Calculated properties

- InGaZnO4 in a low-density amorphous state at 5.53 g/cm³, O atom (bonded to 2 In, 1 Ga and 1 Zn; to 1 In, 1 Ga and 1 Zn without the defect; 3.32 Å from the defect) at an O vacancy holding one H (charge -1; as H on metal; the missing O was bonded to 2 In and 1 Ga; nearest metals In at 1.4 Å, In at 2.1 Å, Ga at 2.7 Å, Ga at 3.2 Å and Zn at 3.2 Å): r²SCAN (remark: not checked against measurements; a learned potential made the glass; it may ionize in a larger cell; metals trap two of the electrons, and in HSE06 such forms are almost never as stable as charge +1; without the cell's charged background, about 0.2 eV higher per unit of positive charge; with the core hole its sign may differ) initial-state O 1s core-level binding energy shift relative to the O average in the defect-free film -0.14 eV, initial-state chemical shift of the O 1s XPS binding energy from the same atom's defect-free value -0.21 eV